First-principles data

amorphous InGaZnO₄ with a low mass density of 4.75 g cm⁻³, 11 non-hydroxyl O atoms (those within 4 Å of the defect) at interstitial H (charge +1; as a hydroxyl; nearest metals In at 2.6 Å, In at 2.6 Å, In at 3.0 Å, Ga at 3.0 Å and Zn at 3.3 Å) by r2SCAN meta-GGA (remark: not checked against measurements; a learned potential made the glass; without the cell's charged background, about 0.2 eV higher per unit of positive charge) → mean initial-state O 1s binding-energy shift (relative to the same atoms without the defect) 0.19 eV